Computed values

r2SCAN+rVV10 gives CdLiCsGeP4 (I-4, tetragonal) an average volume per atom of 26 Å³/atom.
HSE06 with spin-orbit coupling where it matters, at 300 K predicts that beta-TeO2 (Pbca) (carriers: electrons) has an electron density-of-states effective mass (HSE06) of 0.57 mₑ.
DFT (r2SCAN) predicts that the (221) facet of Pt2WTa (P4/mmm, tetragonal) has a γ_surf of 2.8 J/m².
hybrid DFT (HSE06) predicts that Cs2GeTeS2 (C2/m, monoclinic) has a calculated minimum vertical gap between the valence and conduction bands of 1.75 eV and a calculated band-gap energy (incl. SOC) of 1.65 eV.
DFT (r2SCAN) predicts that Hf5Y3N9 (Cm, monoclinic) has a calculated band gap of 0.0 eV.
r2SCAN+U predicts that W8Cr7PdSr16O48 (P-1, triclinic) has a calculated band gap of 0.7 eV.
DFT (r2SCAN) gives Cr2Mn2MgTe5 (P6_3/mmc, hexagonal) an E_f of -0.5 eV per atom.
DFT (r2SCAN) gives the (20-21) facet of PtZrGe (P-62m, hexagonal) a γ_surf of 1.6 J/m².
DFT (r2SCAN) gives LaAcCoAlO6 (P4/nmm) an average volume per atom of 11 Å³/atom.
DFT (r2SCAN) gives NbRuSi2 (Immm) a density of 7.25 g/cm3, a decomposition energy (negative if stable) of 38 meV per atom, a cohesive energy per atom of 6.15 eV per atom and a total density of states (TDOS) at E_F of 0.49 per eV per atom.
DFT (r2SCAN) gives the (0001) surface of Pb3Bi24ThTe24S4 (R3m) (remark: on the S side of (0001), with the saddle 0.15 eV below the gas) an energy barrier for dissociating gaseous H2O on the surface (r²SCAN) of 0.00 eV.
r2SCAN+U gives MgFe2O3 (C2/c) an average volume per atom of 10 Å³/atom.
DFT (r2SCAN) gives V2CH2 (C2/m, monoclinic) a largest local moment of 0.60 μ_B, a spontaneous magnetization of 0.00 T, an absolute DOS spin polarization at E_F of 0.00 % and an energy of the lowest non-ferromagnetic order relative to the ferromagnetic state of -8.2 meV per magnetic atom.
r2SCAN+rVV10 predicts that SnZnLi2S4 (I-4, tetragonal) has a density of 3.22 g/cm3, a decomposition energy (negative if stable) of -4 meV per atom and a cohesive energy per atom of 3.62 eV per atom. Measurements on SnZnLi2S4 (phase not stated) find a density of 3.173 g/cm³ (calculated from X-ray cell).
DFT (r2SCAN) predicts that EuZn7V16O48 (C2/m) (remark: the magnetic order is undecided) has a magnetization M of 0.1 Bohr magnetons per atom.
hybrid DFT (HSE06) predicts that CuHf2N3 (R-3m) has an E_f of -1.3 eV per atom.
DFT (r2SCAN) gives Sr23O26 (P4/mmm, tetragonal) (remark: the magnetic order is undecided) a largest local moment of 0.29 μ_B, a spontaneous magnetization of 0.03 T and an energy of the lowest non-ferromagnetic order relative to the ferromagnetic state of 0.0 meV per magnetic atom.
DFT (r2SCAN) predicts that CuIrGe2 (Pnnm, orthorhombic) has a magnetization M of 0.0 Bohr magnetons per atom.
r2SCAN+rVV10 gives the (010) facet of Ga2CuLi4SbS8 (Pmn2_1, orthorhombic) a γ_surf of 0.4 J/m².
r2SCAN+rVV10 predicts that Cd5HgTe2Se4 (C2, monoclinic) has a magnetization M of 0.0 Bohr magnetons per atom.
DFT (PBEsol) gives Zr2Sc5Pb2N6 (P6_3/mmc, hexagonal) (compare: mixture) a volume calculated with the PBEsol functional of 14.00 Å³/atom and an E_form at the PBEsol level of -1.649 eV per atom.
hybrid DFT (HSE06) predicts that LiK3Si4 (P2_13, cubic) has an average volume per atom of 30 Å³/atom.
DFT (r2SCAN) predicts that the (301) facet of Al4ScCsCTe2Se4 (I-4m2, tetragonal) (remark: perhaps lowered by a distortion) has a γ_surf of 0.6 J/m².
DFT (r2SCAN) gives Au4MgBa3 (Cmcm, orthorhombic) a magnetization M of 0.0 Bohr magnetons per atom.
hybrid DFT (HSE06) gives disodium tellurate (Na2TeO4) (Pbam, orthorhombic) an E_f of -1.4 eV per atom. In the lab, Na2TeO4 (phase not stated) shows a formation enthalpy of -313 kcal/mol (298 K).
r2SCAN+rVV10 gives the (100) surface of LiHTeO4 (Pc) (remark: may be polar) a γ_surf of 0.6 J/m².
r2SCAN+rVV10, against HSE06's band edges gives an interstitial hydrogen atom in BeZn3Te4 (Pmn2_1, orthorhombic) a donor energy level below the bottom of the conduction band of 1.85 eV, an acceptor charge transition level referenced to the VBM of 0.78 eV, a deepest defect level measured from the nearest band edge of 0.78 eV and a formation energy of H_i⁺ at the VBM of 1.39 eV.
DFT (r2SCAN) predicts that Bi2Zr10CaSrN5 (Imm2, orthorhombic) has a shear elastic modulus of 51 GPa and an elastic modulus of 130 GPa.
DFT (PBEsol) predicts that Hf3Ge (I-4, tetragonal) has an E_f of -0.5 eV per atom.
hybrid DFT (HSE06) predicts that B5C2N5 (P-1, triclinic) has a calculated band gap of 2.2 eV.
DFT (r2SCAN) predicts that the (0001) surface of Cr2GeC MAX phase (P63/mmc) has a γ_surf of 1.8 J/m².
DFT (r2SCAN) gives Hg2Ag2SiS5 (C2, monoclinic) a magnetization M of 0.0 Bohr magnetons per atom.